Computed values

According to HSE06 at r2SCAN's lattice, Al_Hf–Hᵢ in ferroelectric orthorhombic HfO₂ (charge 0, C1 symmetry, local vibrational mode: the 2nd highest of 2, a bend or wag of H across its bond to O) has a harm. freq. of 1127 cm⁻¹.
According to HSE, O_i near the interfaces of the HfO₂/SiO₂/Si(110) stack (1.6 Å into the amorphous HfO2 from interface 3, the second interface of SiO2 with HfO2, bonded to 2 Hf + 1 O at charge 0, bonded to 3 Hf at charge -2) (remark: one site in one model; one charge is only metastable; the defect moves or rebonds away from this site; its depth differs with its charge; this method missed its lab check) has a Fermi energy relative to the Si VBM at which charge states -1 and -2 are equally stable of -1.07 eV, an E_C − E_t (-1/-2, Si) of 2.19 eV, a Fermi level above the amorphous HfO₂ VBM at which charge states -1 and -2 have equal formation energy of 1.57 eV, a (-1/-2) charge transition level below the CBM of amorphous HfO₂ of 3.99 eV, a Fermi level above the amorphous SiO₂ VBM at which charge states -1 and -2 have equal formation energy of 2.17 eV and a (-1/-2) charge transition level below the CBM of amorphous SiO₂ of 5.30 eV.